First-principles data

PET-OMat-S (machine-learned potential) predicts that Pd2Co12RhCu [Imm2] has a bulk modulus B0 of 167 GPa.